First-principles data

reactant complex of the gas-phase oxidative addition Rh(C2H4)Cp + HCl → RhH(C2H4)CpCl, in the singlet electronic state by PBE0-D3(BJ)//ωB97X-D3(BJ) (remark: not checked against measurements) => H − H(separated reactants) at 298 K -48.3 kJ/mol
the reactant complex of the gas-phase reaction HfCl4 + cyclo[OSiH2OSiH2] → Hf(OSiH2OSiH2Cl)Cl3, singlet; second reactant: a molecular model of a siloxane ring of two Si; surface modeled: silica by ωB97M-V//ωB97X-D3(BJ) (remark: not checked against measurements) => H − H(separated reactants) at 298 K -90.3 kJ/mol
reactant complex of the gas-phase reaction Si(CH3)3(N(CH3)2) + C6H5OH → Si(CH3)3(OC6H5) + HN(CH3)2, singlet; second reactant: a molecular model of a phenolic hydroxyl; surface modeled: an oxidised carbon mask, or a resist by PW6B95-D3(BJ)//ωB97X-D3(BJ) (remark: not checked against measurements) => H − H(separated reactants) at 298 K -35.3 kJ/mol
pre-reactive complex of the abstraction ZrF₄ + H → ZrF₃ + HF in the gas phase, multiplicity = 2 by r2SCAN-D4//ωB97X-D3(BJ) (remark: not checked against measurements) => H − H(separated reactants) at 298 K 0.7 kJ/mol
reactant complex of the gas-phase reaction Mo(MeCp)(CO)2(NO) + C6H5OH → Mo(OC6H5)(CO)2(NO) + MeCpH, singlet; second reactant: a molecular model of a phenolic hydroxyl; surface modeled: an oxidised carbon mask, or a resist; MeCpH: 1-methylcyclopentadiene by ωB97M-V//ωB97X-D3(BJ) (remark: not checked against measurements) => H − H(separated reactants) at 298 K -38.4 kJ/mol
the reactant complex of the gas-phase ligand exchange ReCl5 + Si2H6 → ReHCl4 + SiH3SiH2Cl, triplet by PBE0-D3(BJ)//ωB97X-D3(BJ) (ωB97X-V for some structures) (remark: not checked against measurements; strong spin-orbit coupling is left out) => H − H(separated reactants) at 298 K -15.1 kJ/mol
post-reaction complex of the ligand exchange MoOCl₄ + Zn(C₂H₅)₂ → MoO(C₂H₅)Cl₃ + Zn(C₂H₅)Cl in the gas phase, in the singlet electronic state by PW6B95-D3(BJ)//ωB97X-D3(BJ) (ωB97X-V for some structures) (remark: not checked against measurements) => H − H(separated reactants) at 298 K -164.0 kJ/mol
product complex of the gas-phase ligand exchange Ir(MeCp)(cod) + Al(CH3)3 → Ir(CH3)(cod) + Al(MeCp)(CH3)2, singlet; cod: 1,5-cyclooctadiene by r2SCAN-D4//ωB97X-D3(BJ) (remark: not checked against measurements) => H − H(separated reactants) at 298 K -12.4 kJ/mol
reaction intermediate along the gas-phase insertion pathway from ScCl₃ and SiF₂ to Sc(SiClF₂)Cl₂, singlet state, after bond formation but before bond cleavage by r2SCAN-D4//ωB97X-D3(BJ) (remark: not checked against measurements) => H − H(separated reactants) at 298 K -104.5 kJ/mol
product complex of the gas-phase abstraction Pt(acac)2 + OH → Pt(CH3C(O)CHC(CH2)O)(acac) + H2O, doublet; acac: acetylacetonate by PW6B95-D3(BJ)//ωB97X-D3(BJ) (remark: not checked against measurements) => H − H(separated reactants) at 298 K -123.9 kJ/mol
intermediate species in the vapor-phase ligand exchange of HfI₄ with AlCl₃ producing HfClI₃ and AlCl₂I, singlet state, after bond formation but before bond cleavage by r2SCAN-D4//ωB97X-D3(BJ) (remark: not checked against measurements) => H − H(separated reactants) at 298 K -76.3 kJ/mol
product complex of the gas-phase reaction Al(CH3CH(CH3)O)(CH3)2 + Si(OCH3)(OSiH3)3 → Al(CH3O)(CH3)2 + Si(OSiH3)3(OCH(CH3)2), singlet; second reactant: a molecular model of a methoxy group; surface modeled: silica by r2SCAN-D4//ωB97X-D3(BJ) (remark: not checked against measurements) => H − H(separated reactants) at 298 K -105.9 kJ/mol
intermediate species in the vapor-phase ligand exchange of CoCl₂ with Al(CH₃)₃ producing Co(CH₃)Cl and Al(CH₃)₂Cl, quartet, with both the old and the new bonds by PBE0-D3(BJ)//ωB97X-D3(BJ) (remark: not checked against measurements) => H − H(separated reactants) at 298 K -133.4 kJ/mol
intermediate species in the vapor-phase ligand exchange of B(CH₃)₃ with Zn(C₂H₅)₂ producing B(CH₂CH₃)(CH₃)₂ and Zn(C₂H₅)(CH₃), singlet state, after bond formation but before bond cleavage by PBE0-D3(BJ)//ωB97X-D3(BJ) (remark: not checked against measurements) => H − H(separated reactants) at 298 K -6.9 kJ/mol
encounter complex of HfCl₄ and SiF₂ preceding the gas-phase insertion that yields Hf(SiClF₂)Cl₃, in the singlet electronic state by PBE0-D3(BJ)//ωB97X-D3(BJ) (remark: not checked against measurements) => H − H(separated reactants) at 298 K -37.6 kJ/mol
intermediate of the gas-phase reaction Al(CH3CH(CH3)O)(CH3)2 + HOSiH2OSiH2OH → Al(OSiH2OSiH2OH)(CH3CH(CH3)O)(CH3) + CH4, singlet, whose only reacting bonds are the old H-O and the new Al-O and the new H-C; path: direct proton transfer from the second OH; second reactant: a molecular model of a pair of neighbouring silanols; surface modeled: silica by PBE0-D3(BJ)//ωB97X-D3(BJ) (remark: not checked against measurements) => H − H(separated reactants) at 298 K -231.7 kJ/mol
AlH(CH₃)₂···HCOOH precursor complex on the gas-phase protolysis pathway to AlH(HCOO)(CH₃) + CH₄, in the singlet electronic state by PW6B95-D3(BJ)//ωB97X-D3(BJ) (remark: not checked against measurements) => H − H(separated reactants) at 298 K -80.3 kJ/mol
intermediate species in the vapor-phase ligand exchange of CuI with BH₃ producing CuH and BH₂I, 2S+1 = 1, bonds present: old and new, off-path structure by ωB97M-V//ωB97X-D3(BJ) (remark: not checked against measurements) => H − H(separated reactants) at 298 K -85.7 kJ/mol
precursor complex for gas-phase conversion of Si(OCH₃)₃(CH₂CH₂CH₃) and C₆H₅OH into Si(OCH₃)₂(OC₆H₅)(CH₂CH₂CH₃) and CH₃OH, singlet; second reactant: a molecular model of a phenolic hydroxyl; surface modeled: an oxidised carbon mask, or a resist by PW6B95-D3(BJ)//ωB97X-D3(BJ) (remark: not checked against measurements) => H − H(separated reactants) at 298 K -35.4 kJ/mol
reactant complex of the gas-phase insertion Co(tmeda)Cl2 + SiCl2 → Co(SiCl3)(tmeda)Cl, quartet; tmeda: tetramethylethylenediamine by PW6B95-D3(BJ)//ωB97X-D3(BJ) (remark: not checked against measurements) => H − H(separated reactants) at 298 K -89.8 kJ/mol
post-reaction complex of the ligand exchange WCl₆ + AlH(CH₃)₂ → WHCl₅ + Al(CH₃)₂Cl in the gas phase, in the singlet electronic state by r2SCAN-D4//ωB97X-D3(BJ) (remark: not checked against measurements) => H − H(separated reactants) at 298 K -133.4 kJ/mol
product complex of the gas-phase abstraction TiCpCl3 + H → TiCpCl2 + HCl, multiplicity = 2 by ωB97M-V//ωB97X-D3(BJ) (remark: not checked against measurements) => H − H(separated reactants) at 298 K -131.7 kJ/mol
intermediate in the gas-phase addition of BH₃ to OsO₄ to form OsH(O)₃(BH₂O), singlet state, after bond formation but before bond cleavage by PBE0-D3(BJ)//ωB97X-D3(BJ) (remark: not checked against measurements) => H − H(separated reactants) at 298 K -47.5 kJ/mol
reactant complex (RC) for the abstraction RhH(CO)₄(g) + CH₃(g) → Rh(CO)₄(g) + CH₄(g), multiplicity = 2 by PBE0-D3(BJ)//ωB97X-D3(BJ) (remark: not checked against measurements) => H − H(separated reactants) at 298 K -1.1 kJ/mol